Calculated properties

* TaW2S6 (Cm), +1.6% uniaxial strain along [010], other dimensions held: r²SCAN+D3(BJ) average nearest-neighbor distance 2.414 Å, minimum distance from Ta to its nearest neighbors 2.445 Å, longest Ta bond length in the first coordination shell 2.467 Å
* Zn7InN2 (No. 123), at the lattice parameters of Mn7InN2: PBEsol average nearest-neighbor distance 2.021 Å, average Zn-site bond length (first coordination sphere) 2.224 Å
* TaTcIrGa (No. 131), at the lattice parameters of TaTcIrAl: r2SCAN average nearest-neighbor distance 2.684 Å, average nearest-neighbor distance at the 8-coordinate Ga site 2.684 Å
* TlNiF3 (No. 221), at the lattice parameters of TlPdF3: r2SCAN average nearest-neighbor distance 2.314 Å, average nearest-neighbor distance at the 6-coordinate Ni site 2.137 Å
* La4Bi3Te (No. 13), biaxially strained by +1% in the (100) plane, cell otherwise fixed: r2SCAN average nearest-neighbor distance 3.315 Å, minimum distance from Bi to its nearest neighbors 3.302 Å, longest Bi bond length in the first coordination shell 3.342 Å
* NiAuAgSn2 (No. 156), at the lattice parameters of PdAuAgSn2: PBEsol average nearest-neighbor distance 2.717 Å, average nearest-neighbor distance at the 11-coordinate Ni site 2.878 Å
* RbTaP2O8 (No. 12), +1.5% axial strain along [001] at fixed cross-section: HSE06 average nearest-neighbor distance 1.685 Å, minimum distance from Ta to its nearest neighbors 1.935 Å, longest Ta bond length in the first coordination shell 1.965 Å
* BaPd2AsSb (No. 139), sheared by +6.75% between the [001] and [110] axes: r2SCAN average nearest-neighbor distance 2.772 Å, minimum distance from Sb to its nearest neighbors 2.715 Å, longest Sb bond length in the first coordination shell 2.992 Å
* CoCd (No. 191), 120° magnetic order: PBEsol average nearest-neighbor distance 2.585 Å
* MnP-type MoAs (Pnma), +4.5% shear strain between [001] and [010]: r2SCAN average nearest-neighbor distance 2.537 Å, minimum distance from Mo to its nearest neighbors 2.537 Å, longest Mo bond length in the first coordination shell 2.687 Å
* TaS2 (No. 166), +3.6% axial strain along [11-20] at fixed cross-section: r²SCAN+D3(BJ) average nearest-neighbor distance 2.467 Å, minimum distance from S to its nearest neighbors 2.467 Å, longest S bond length in the first coordination shell 2.482 Å
* rhombohedral perovskite LaAlO3, biaxially strained by +2% in the (10-10) plane, cell otherwise fixed: HSE06 average nearest-neighbor distance 2.039 Å, minimum distance from O to its nearest neighbors 1.919 Å, longest O bond length in the first coordination shell 1.936 Å
* NbAs (I41md), +3.38% shear strain between [001] and [110]: r2SCAN average nearest-neighbor distance 2.608 Å, minimum distance from Nb to its nearest neighbors 2.608 Å, longest Nb bond length in the first coordination shell 2.645 Å
* AuAl3In2Se8 (P-4), on the lattice of AgAl3In2Se8: HSE06 average nearest-neighbor distance 2.430 Å, average nearest-neighbor distance at the 4-coordinate Au site 2.635 Å
* CoNiSi2 (No. 4), sheared by +3.6% between the [010] and [001] axes: r2SCAN average nearest-neighbor distance 2.311 Å, minimum distance from Si to its nearest neighbors 2.277 Å, longest Si bond length in the first coordination shell 2.795 Å
* CoNiW2P4 (No. 164), sheared by +1.5% between the [0001] and [1-100] axes: r2SCAN average nearest-neighbor distance 2.305 Å, minimum distance from Co to its nearest neighbors 2.242 Å, longest Co bond length in the first coordination shell 2.263 Å
* Li8Ge (No. 139): r2SCAN (remark: doubtful) average nearest-neighbor distance 2.610 Å, a-axis length 8.470 Å, lattice parameter c 4.413 Å, average nearest-neighbor distance at the 12-coordinate Ge site 2.786 Å
* ordered Mg0.8Zn0.2Se0.2Te0.8 (No. 8), biaxially strained by +2.25% in the (001) plane, cell otherwise fixed: HSE06 average nearest-neighbor distance 2.709 Å, minimum distance from Zn to its nearest neighbors 2.523 Å, longest Zn bond length in the first coordination shell 2.733 Å
* RuIn3 (No. 136), +1% axial strain along [100] at fixed cross-section: HSE06 average nearest-neighbor distance 2.673 Å, minimum distance from In to its nearest neighbors 2.655 Å, longest In bond length in the first coordination shell 2.793 Å
* Fe2Ir3 (C2/m), spins 120° spiral: PBEsol average nearest-neighbor distance 2.569 Å
* ordered As2S1.5Te1.5, two-dimensional structure, under an in-plane biaxial strain of +3%: PBEsol average nearest-neighbor distance 2.533 Å, separation of the outermost nuclei along the surface normal 6.542 Å, minimum distance from As to its nearest neighbors 2.319 Å, longest As bond length in the first coordination shell 3.282 Å
* InGeSb (No. 8), at the lattice parameters of InSnSb: PBEsol average nearest-neighbor distance 2.884 Å, average Ge-site bond length (first coordination sphere) 3.214 Å
* SrMg2Ir4Si4 (No. 121), -3% axial strain along [100] at fixed cross-section: r2SCAN average nearest-neighbor distance 2.437 Å, minimum distance from Si to its nearest neighbors 2.261 Å, longest Si bond length in the first coordination shell 2.431 Å
* MoCr4Al (F-43m), +1.5% uniaxial strain along [110], other dimensions held: r2SCAN average nearest-neighbor distance 2.514 Å, minimum distance from Al to its nearest neighbors 2.787 Å, longest Al bond length in the first coordination shell 2.939 Å